Simulation summary

PtY2P in Amm2 was studied in SCAN, where its density of states within about 0.2 eV of the Fermi level equals 0.372 states/eV per atom and its mean Fermi velocity equals 4.757 10⁵ m/s.
Within PBEsol+D3, ordered Mg0.75Hg0.25Te in P-43m (under 2 GPa) is found to have a lowest optical phonon at the zone centre (negative if imaginary) of 17.49 cm⁻¹.
MoNb4C2N3 in P-6m2 was studied in r2SCAN+SOC, where its volume equals 10.9 Å³ per atom.
Within HISS, ZrTiGe in Pmm2 is found to have a calculated band gap of 0.00 eV.
Sn4CdSeTe4 in I4mm was studied in HISS, where its density of states within about 0.2 eV of the Fermi level equals 0.041 states/eV per atom.
Al2Sc in P6/mmm was studied in DFT-PBEsol, where its resistivity times mean free path, ρλ (in the basal plane) equals 22.55 10⁻¹⁶ Ω m² and its resistivity times mean free path, ρλ (along c) equals 10.10 10⁻¹⁶ Ω m².
Within DFT (r2SCAN), CoGe2 in P-62m (remark: doubtful) is found to have a spin polarisation near the Fermi level of -44.34 %.
SnBaO2 in Pmmn (lattice fixed to that of SrSnO2) was studied in DD-r2SCANH, where its calculated band gap equals 2.35 eV.